Calculated properties

DFT-r2SCAN gives BeMn₄B₄ in Immm a mean atomic volume of 8.5 Å³/atom.
DFT-r2SCAN predicts that HgCs₃Cl₅ in I4/mcm has a mean atomic volume of 36.3 Å³/atom.